Computed values

The 12 O atoms (those within 4 Å of the defect) at an O vacancy holding one H (charge +1; as H on metal; the missing O was bonded to 1 In and 3 Zn; nearest metals In at 1.9 Å, Zn at 2.0 Å, Zn at 2.0 Å, Zn at 2.3 Å and Zn at 3.4 Å) in In-Zn-O in the amorphous phase (In:Zn at. ratio 1:3) was studied in DFT (r2SCAN) (remark: not checked against measurements; a learned potential made the glass; includes a lasting rearrangement of the glass; without the cell's charged background, about 0.2 eV higher per unit of positive charge), where its initial-state ⟨E$_B$(defect) − E$_B$(no defect)⟩ for the O 1s level of the same atoms equals 0.09 eV.
Within DFT (r2SCAN), the 20 O atoms (those within 4 Å of the defect) at an O vacancy holding one H (charge -1; as H on metal; the missing O was bonded to 3 In and 1 Zn; nearest metals Zn at 1.8 Å, In at 1.8 Å, In at 2.2 Å, Zn at 2.9 Å and In at 3.2 Å) in In-Zn-O in the amorphous phase (In:Zn at. ratio 2:1) (remark: not checked against measurements; a learned potential made the glass; it may ionize in a larger cell; metals trap two of the electrons, and in HSE06 such forms are almost never as stable as charge +1; without the cell's charged background, about 0.2 eV higher per unit of positive charge) is found to have an initial-state ⟨E$_B$(defect) − E$_B$(no defect)⟩ for the O 1s level of the same atoms of 0.01 eV.
Within DFT (r2SCAN), the 11 non-hydroxyl O atoms (those within 4 Å of the defect) at interstitial H (charge -1; as a hydroxyl; nearest metals In at 2.5 Å, Ga at 2.6 Å, Ga at 2.7 Å, In at 2.8 Å and Ga at 2.9 Å) in amorphous InGaZnO$_4$ (a-InGaZnO$_4$) (remark: not checked against measurements; a learned potential made the glass; metals trap two of the electrons, and in HSE06 such forms are almost never as stable as charge +1; without the cell's charged background, about 0.2 eV higher per unit of positive charge) is found to have an initial-state ⟨E$_B$(defect) − E$_B$(no defect)⟩ for the O 1s level of the same atoms of 0.02 eV.
Within DFT (r2SCAN), the 15 O atoms (those within 4 Å of the defect) at an O vacancy holding two H (charge 0; as two H on metals; the missing O was bonded to 3 Ga; nearest metals Ga at 1.6 Å, Ga at 2.0 Å, Ga at 2.1 Å, Ga at 3.5 Å and Ga at 3.5 Å) in Ga-Zn-O in the amorphous phase (Ga:Zn at. ratio 5:1) (remark: not checked against measurements; a learned potential made the glass) is found to have an initial-state ⟨E$_B$(defect) − E$_B$(no defect)⟩ for the O 1s level of the same atoms of -0.03 eV.
The 12 O atoms (those within 4 Å of the defect) at interstitial H (charge -1; as H on metal; nearest metals Ga at 1.5 Å, In at 1.9 Å, In at 3.1 Å, Ga at 3.2 Å and Ga at 3.2 Å) in amorphous In-Ga oxide (In:Ga = 1:1) was studied in DFT (r2SCAN) (remark: not checked against measurements; a learned potential made the glass; usually not the lowest form at this charge; without the cell's charged background, about 0.2 eV higher per unit of positive charge), where its initial-state ⟨E$_B$(defect) − E$_B$(no defect)⟩ for the O 1s level of the same atoms equals -0.30 eV.
The model's 2 O atoms bonded to five Hf in the amorphous HfO2 in a stack of TaN(001)/a-HfO$_2$/TaN(001) MIM structure was studied in PBEsol on r2SCAN geometries (remark: atoms' shifts narrowly missed their lab check; one small model of the interface; the shift's zero is unsure by a few tenths of an eV), where its avg. initial-state O 1s BE shift vs. the mean BE in a-HfO$_2$, 3–5.5 Å from the metal equals 0.03 eV, its lowest O 1s binding energy shift in the initial-state approximation, relative to the average binding energy in amorphous HfO$_2$ at 3–5.5 Å from the metal equals -0.13 eV and its highest O 1s binding energy shift without final-state screening, with zero at the mean line in amorphous HfO$_2$ at a distance of 3 to 5.5 Å from the metal equals 0.20 eV.
The 12 O atoms (those within 4 Å of the defect) at interstitial H (charge -1; as H on metal; nearest metals Zn at 1.6 Å, Zn at 1.7 Å, Zn at 2.4 Å, Zn at 2.6 Å and Zn at 3.1 Å) in In-Zn-O in the amorphous phase (In:Zn at. ratio 1:5) was studied in DFT (r2SCAN) (remark: not checked against measurements; a learned potential made the glass; usually not the lowest form at this charge; without the cell's charged background, about 0.2 eV higher per unit of positive charge), where its initial-state ⟨E$_B$(defect) − E$_B$(no defect)⟩ for the O 1s level of the same atoms equals -0.03 eV.
The 12 O atoms (those within 4 Å of the defect) at an O vacancy holding one H (charge +1; as H on metal; the missing O was bonded to 3 Ga; nearest metals Ga at 1.9 Å, Ga at 2.1 Å, Ga at 2.3 Å, In at 3.0 Å and Ga at 3.4 Å) in In-Ga-O in the amorphous phase (In:Ga at. ratio 1:5) was studied in DFT (r2SCAN) (remark: not checked against measurements; a learned potential made the glass; without the cell's charged background, about 0.2 eV higher per unit of positive charge), where its initial-state ⟨E$_B$(defect) − E$_B$(no defect)⟩ for the O 1s level of the same atoms equals 0.23 eV.
The 12 non-hydroxyl O atoms (those within 4 Å of the defect) at interstitial H (charge -1; as a hydroxyl; nearest metals Zn at 2.6 Å, Ga at 2.6 Å, Ga at 2.7 Å, In at 3.3 Å and In at 3.3 Å) in amorphous In-Ga-Zn oxide (In:Ga:Zn = 1:3:2) was studied in DFT (r2SCAN) (remark: not checked against measurements; a learned potential made the glass; metals trap two of the electrons, and in HSE06 such forms are almost never as stable as charge +1; without the cell's charged background, about 0.2 eV higher per unit of positive charge), where its initial-state ⟨E$_B$(defect) − E$_B$(no defect)⟩ for the O 1s level of the same atoms equals -0.03 eV.
The 11 O atoms (those within 4 Å of the defect) at an O vacancy (charge +2; the missing O was bonded to 4 In; nearest metals In at 2.3 Å, In at 2.3 Å, In at 2.6 Å, In at 2.6 Å and In at 3.3 Å) in amorphous In-Ga-Zn oxide (In:Ga:Zn = 4:2:3) was studied in DFT (r2SCAN) (remark: not checked against measurements; a learned potential made the glass; without the cell's charged background, about 0.2 eV higher per unit of positive charge), where its initial-state ⟨E$_B$(defect) − E$_B$(no defect)⟩ for the O 1s level of the same atoms equals 0.33 eV.
Within DFT (r2SCAN), the 11 O atoms (those within 4 Å of the defect) at an O vacancy (charge 0; the missing O was bonded to 1 In and 3 Zn; nearest metals In at 1.6 Å, Zn at 1.8 Å, Zn at 2.3 Å, Zn at 2.4 Å and Ga at 3.6 Å) in amorphous In-Ga-Zn oxide (In:Ga:Zn = 1:1:2) (remark: not checked against measurements; a learned potential made the glass) is found to have an initial-state ⟨E$_B$(defect) − E$_B$(no defect)⟩ for the O 1s level of the same atoms of 0.19 eV.
The 12 O atoms (those within 4 Å of the defect) at an O vacancy holding one H (charge +1; as H on metal; the missing O was bonded to 4 In; nearest metals In at 2.2 Å, In at 2.2 Å, In at 2.5 Å, In at 3.1 Å and Zn at 3.4 Å) in amorphous In-Ga-Zn oxide (In:Ga:Zn = 10:1:1) was studied in DFT (r2SCAN) (remark: not checked against measurements; a learned potential made the glass; without the cell's charged background, about 0.2 eV higher per unit of positive charge), where its initial-state ⟨E$_B$(defect) − E$_B$(no defect)⟩ for the O 1s level of the same atoms equals 0.11 eV.
Within PBEsol on HSE06 geometries, the model's 5 O atoms bonded to one Hf, one La and one Si in the amorphous HfO2 in a stack of HfO$_2$/SiO$_2$ (La-doped) on Si(001) (remark: atoms' shifts narrowly missed their lab check; one small model of the interface; includes this model's interface dipole) is found to have a mean initial-state O 1s chemical shift referenced to the average binding energy in the interior of the amorphous SiO$_2$ on the upper channel surface of -0.45 eV, a minimum O 1s core-electron binding energy (CEBE) shift in the initial-state picture, relative to the mean CEBE inside the amorphous SiO$_2$ atop the channel of -0.94 eV and a maximum initial-state O 1s core-level shift relative to the mean line inside the amorphous SiO$_2$ on the upper face of the channel of -0.10 eV.
The model's 22 O atoms bonded to two Si in the amorphous SiO2 on the channel's lower face in a stack of HfO2/SiO2 on Si0.75Ge0.25(001) strained to Si was studied in PBEsol on HSE06 geometries (remark: atoms' shifts narrowly missed their lab check; one small model of the interface; the alloy is an ordered stand-in; includes this model's interface dipole), where its mean initial-state O 1s chemical shift referenced to the average binding energy in the interior of the amorphous SiO$_2$ on the upper channel surface equals 0.06 eV, its minimum O 1s core-electron binding energy (CEBE) shift in the initial-state picture, relative to the mean CEBE inside the amorphous SiO$_2$ atop the channel equals -0.59 eV and its maximum initial-state O 1s core-level shift relative to the mean line inside the amorphous SiO$_2$ on the upper face of the channel equals 0.72 eV.
Within PBEsol on HSE06 geometries, the model's 2 O atoms bonded to two Zn and one Hf in the amorphous InGaZn4O7 in a stack of a-HfO$_2$ on a-InGaZn$_4$O$_7$ (remark: atoms' shifts narrowly missed their lab check; one small model of the interface) is found to have an average initial-state O 1s core-level shift relative to the mean binding energy inside the amorphous InGaZn$_4$O$_7$ of -0.68 eV, a lowest initial-state shift ΔE$_B$ of the O 1s level relative to its mean in the interior of the amorphous InGaZn$_4$O$_7$ of -0.89 eV and a maximum initial-state O 1s core-level shift relative to the mean line inside the amorphous InGaZn$_4$O$_7$ of -0.47 eV.
Within DFT (r2SCAN), the 15 O atoms (those within 4 Å of the defect) at an O vacancy holding one H (charge -1; as H on metal; the missing O was bonded to 3 In and 1 Ga; nearest metals Ga at 1.6 Å, In at 2.2 Å, In at 2.4 Å, In at 2.5 Å and Ga at 3.4 Å) in a-In–Ga–Zn–O with cation ratio In:Ga:Zn = 2:1:2 (remark: not checked against measurements; a learned potential made the glass; it may ionize in a larger cell; metals trap two of the electrons, and in HSE06 such forms are almost never as stable as charge +1; includes a lasting rearrangement of the glass; without the cell's charged background, about 0.2 eV higher per unit of positive charge) is found to have an initial-state ⟨E$_B$(defect) − E$_B$(no defect)⟩ for the O 1s level of the same atoms of -0.11 eV.